Computed values

ScAgGa [P-6m2]; PBEsol; heat of formation: -0.5 eV atom⁻¹
Pt3Zn [P4/mmm]; rev-vdW-DF2; heat of formation: -0.3 eV atom⁻¹